Simulation summary

[r2SCAN on HSE06 geometries] wurtzite GaN (P63mc), Mn incorporated on the Ga sublattice paired with Zn incorporated on the Ga sublattice (Mn_Ga–Zn_Ga), charge -1, spin 2, about Cs symmetry, nucleus: N with 1 Mn at 1.89 Å, 2 Ga at 1.91 Å and 1 Zn at 2.09 Å, 1.89 Å from the atom with the most spin (remark: the sign means little, as η is near 1): quadrupole coupling eQVzz/h of ¹⁴N = 0.97 MHz
[r2SCAN on HSE06 geometries] 2H-AlN, Sc incorporated on the Al sublattice paired with an Al monovacancy (Sc_Al–V_Al), charge 0, spin 3/2, about Cs symmetry, nucleus: N with 3 Al at 1.88 to 1.91 Å, 3.5 Å from the atom with the most spin: quadrupole coupling eQVzz/h of ¹⁴N = 4.44 MHz, net spin on the atom (in its Voronoi cell) = 0.697 electrons